We ran GGA-PBEsol on LaTi2GaC [P4/mmm] and found that its heat of formation is -0.22 eV/atom.

We ran LDA on Pb6CdTe7 [I4/mmm] (remark: doubtful: it includes the strain energy of another functional's geometry) and found that its heat of formation is -0.33 eV/atom.